First-principles data

* monoclinic BaSrAu2Sn (space group C2): r2SCAN+D3(BJ) (remark: doubtful: it includes the strain energy of another functional's geometry) formation energy referenced to the Immm phases of Ba2Au2Sn and Sr2Au2Sn 11.09 meV/atom